Computed values

Crystal  Symmetry  Method  Remark  Result
PdSc₂La  P4/mmm  DFT-r2SCAN  -  spectral extent of optical hyperbolicity 0.00 eV; mean ε2 over 800–2500 nm (interband only, no Drude term) 45
Sc2Pd4ZnIn  R-3m  DFT-r2SCAN  -  stiffness coefficient c11 201 GPa; stiffness coefficient c12 108 GPa; stiffness coefficient c13 92.3 GPa; stiffness coefficient c33 213 GPa; stiffness coefficient c44 30.7 GPa; stiffness coefficient c14 -20.8 GPa
IrPdZn6  Pmm2  DFT-r2SCAN  -  plasma frequency ω_p 5.64 eV; rms electron group velocity at E_F 7.49 ×10⁵ m/s; resistivity–mean free path product (ρλ) 12.3 ×10⁻¹⁶ Ω m²; minimum plasma frequency 3.89 eV; Drude plasma energy (maximum over directions) 7.27 eV; resistivity–mean free path product along the best axis 7.59 ×10⁻¹⁶ Ω m²
Al₂Au₃Cu  C2/m  DFT-r2SCAN  -  density of electronic states at ε_F 0.27 per eV per atom
IrFeB  Fdd2  DFT-r2SCAN  -  μ_0M 0.97 T; DOS spin polarization at E_F -54 %
CdKP  P4/nmm  DFT-HSE06  -  calculated E_gap 1.33 eV
AuMnTe₂  R3̄m  r2SCAN+rVV10  -  n(Te 5p) per atom summed over filled states 4.6; occupied Te 5p band centre relative to E_F -3.07 eV
Mg4ZrN4  P-1  DFT-r2SCAN  -  stiffness coefficient c44 41.0 GPa; stiffness coefficient c55 56.5 GPa; stiffness coefficient c66 63.6 GPa; stiffness coefficient c14 1.1 GPa; stiffness coefficient c15 2.2 GPa; stiffness coefficient c16 -28.0 GPa
ZrPTe  Immm  DFT-r2SCAN  -  shear modulus G 46.6 GPa; elastic modulus 116 GPa; Poisson ratio (ν) 0.24; crystal density 5.92 g cm⁻³; bulk modulus −V(∂P/∂V) 73.1 GPa; elastic anisotropy index Aᵁ 0.75
C₇H₉NO  Pc  r2SCAN+rVV10  -  n(C 2p) per atom summed over filled states 2.8; carbon 2p band centre (filled states only, valence band top at zero) -4.92 eV; n(H 1s) per atom summed over filled states 0.6; hydrogen 1s band centre (filled states only, valence band top at zero) -5.95 eV; n(O 2p) per atom summed over filled states 4.7; oxygen 2p band centre (filled states only, valence band top at zero) -5.05 eV
C₆H₁₆Cl₂GeP₂  C2/c  r2SCAN+rVV10  -  electron DOS mass m_de 2.7 m₀; conduction band effective density of states N_c at 300 K 1.1e+20 cm⁻³; gap to the next-higher conduction band 0.10 eV; hole effective mass 6.7 m₀; m*_DOS,h 7.8 m₀; hole effective density of states (Nv) at 300 K 5.5e+20 cm⁻³
YSrS₂  R3̄m  DFT-r2SCAN  metallic, and in good metals electrons carry most of the heat  Pugh ratio (K/G) 1.54; compressional wave velocity 5.73 km/s; transverse sound velocity 3.38 km/s; average sound velocity 3.75 km/s; Debye temperature θ_D 388 K; minimum phonon thermal conductivity 0.84 W/m-K